Computed values

Within transition-state theory on rev-vdW-DF2//r²SCAN+rVV10, the reaction [C8H11O2Si]* + Ru(tmm)(CO)3 → [C8H11O2Si]Ru(tmm)(CO)2* + CO (Ru(tmm)(CO)3 = tricarbonyl(trimethylenemethane)ruthenium) at a full inhibitor layer of trimethoxy(phenyl)silane (bound by SiPh(OMe)3 + H* → SiC8H11O2* + CH4O; 2.1 per nm²) on a-SiO₂ with a surface OH coverage of 4.1 per nm² (1.45 nm² supercell, gas pressure 10 Pa) (remark: not checked against measurements; an unconfirmed saddle; one patch of a glass that a learned potential made; the slab has a lower form; with estimated vibrations) is found to have a log10(net TOF / s⁻¹) at 150 °C, without competing reactions of -17.0, a log10(net TOF / s⁻¹) at 250 °C, without competing reactions of -14.1 and a log10(net TOF / s⁻¹) at 350 °C, without competing reactions of -12.1.